{"compound": "ordered Ge0.75Si0.25", "space_group": "No. 12", "system": "+1.5% uniaxial deformation along [100]", "method": "r²SCAN", "calculated lowest direct bandgap [eV]": 0.781}
{"compound": "ilmenite-type CaSnO3", "system": "+1.5% [0001]/[1-100] shear strain", "method": "LMBJ", "calculated lowest direct bandgap [eV]": 5.565}
{"compound": "CaZrTeO6", "space_group": "No. 149", "method": "DD-r²SCANH", "calculated lowest direct bandgap [eV]": 5.950}
{"compound": "K2ZnGeSe4", "space_group": "P4/nbm", "system": "on the lattice of Rb2ZnGeSe4", "method": "B3LYP", "calculated lowest direct bandgap [eV]": 2.737}
{"compound": "Pb2SnTi3O9", "space_group": "Cmmm", "method": "evGW@r²SCAN", "calculated lowest direct bandgap [eV]": 2.834, "median optical excitation energy [eV]": 6.859}
{"compound": "Au4CdHgBr8", "space_group": "No. 38", "method": "ωB97X", "calculated lowest direct bandgap [eV]": 7.067, "median optical excitation energy [eV]": 12.27}
{"compound": "HgCdSeTe", "space_group": "R3m", "system": "on the lattice of HgZnSeTe", "method": "HSEsol", "calculated lowest direct bandgap [eV]": 0.170}
{"compound": "CdAg2C2O6", "space_group": "P-3", "method": "HSE", "calculated lowest direct bandgap [eV]": 4.227}